At the r2SCAN level, Hf3S in R-3c, #167 shows an energy of formation of -0.70 eV per atom.
At the PET-OMat-S (machine-learned potential) level, Ni2Co2ScMg in Imm2, #44 shows an energy of formation of -0.30 eV per atom.
At the optPBE-vdW level, BaPtAuGe2 in I-4m2 shows an energy of formation of -0.59 eV per atom.
According to PBEsol, Mo4C3 in I4/mmm, #139 has an energy of formation of -0.07 eV per atom.
At the LDA level, V3Ta2WC3 in P3m1, #156 shows an energy of formation of -0.47 eV per atom.
According to GAM, NiSr2BaS4 in C2/c, #15 (remark: not the ground state; doubtful: it includes the strain energy of another functional's geometry) has an energy of formation of -1.27 eV per atom.
At the HSE06 level, BaAgGe in P4/nmm shows an energy of formation of -0.34 eV per atom.
According to HSE06, AlAgPtPd in I4/mmm, #139 has an energy of formation of -0.78 eV per atom.
At the vdW-DF3-opt2 level, AlIn2NAs2 in Cm, #8 shows an energy of formation of -0.26 eV per atom.
At the MS0 level, NiWZr2 in P4/mmm, #123 shows an energy of formation of -0.11 eV per atom.
At the r2SCAN level, Mg4CdS4Se in I-4m2, #119 shows an energy of formation of -1.45 eV per atom.
At the HSE06 level, WMo2Ti3Ge2Si in Amm2, #38 shows an energy of formation of -0.53 eV per atom.
At the PBEsol level, BaPtZn2Ga in I4mm shows an energy of formation of -0.47 eV per atom.
According to PBEsol, TiAg4Te4 in I-42m, #121 has an energy of formation of -0.23 eV per atom.
At the r2SCAN level, Ga3In3Sc2N8 in P3m1, #156 shows an energy of formation of -0.69 eV per atom.
At the LDA level, NbSe (niobium monoselenide) in P6_3/mmc, #194 shows an energy of formation of -0.70 eV per atom.
At the SevenNet-l3i5 (machine-learned potential) level, In4AgNi in P4/mmm, #123 shows an energy of formation of -0.10 eV per atom.
At the PET-OMat-S+D3(BJ) (machine-learned potential) level, Bi2P2Te4I3Br in Cm, #8 shows an energy of formation of -0.30 eV per atom.
At the RPA@r²SCAN level, Al2BiLaO6 in I4mm, #107 shows an energy of formation of -2.97 eV per atom.
According to PBEsol, ordered In0.75Al0.25As in Pmm2, #25 has an energy of formation of -0.25 eV per atom.
According to OFR2, Cu2VTiGe4 in P4mm, #99 (remark: doubtful: it includes the strain energy of another functional's geometry) has an energy of formation of -0.23 eV per atom.
At the MACE-MPA-0+D3(BJ) (machine-learned potential) level, Cu3TlO2 in P2, #3 shows an energy of formation of -0.44 eV per atom.
At the LDA level, PbHgMg2 in Fm-3m, #225 shows an energy of formation of -0.21 eV per atom.
At the PET-MAD-S 1.6+D3(BJ) (machine-learned potential) level, Be4Na4As3P in Imm2, #44 shows an energy of formation of -0.55 eV per atom.
According to r²SCAN+SOC, Lu3SeS2 in P-3m1, #164 has an energy of formation of -1.99 eV per atom.
At the MS1 level, ordered PbS0.25Te0.75 in C2/m, #12 (remark: doubtful: it includes the strain energy of another functional's geometry) shows an energy of formation of -0.38 eV per atom.
According to PBEsol, tetragonal scheelite bismuth vanadate has an energy of formation of -2.02 eV per atom.
According to optB86b-vdW, BaYAgSTe2 in Cmcm (remark: doubtful: it includes the strain energy of another functional's geometry) has an energy of formation of -1.47 eV per atom.
At the r2SCAN level, Ti2Zn in P-62m shows an energy of formation of 0.00 eV per atom.
According to PET-OMat-S (machine-learned potential), ZnCuNiZr in F-43m, #216 has an energy of formation of -0.30 eV per atom.
At the SCAN+rVV10 level, ZnCdSi2Sb4 in I-4, #82 shows an energy of formation of 0.08 eV per atom.
According to LDA, Zn2SnSiSbP3 in P1 (remark: doubtful: it includes the strain energy of another functional's geometry) has an energy of formation of -0.06 eV per atom.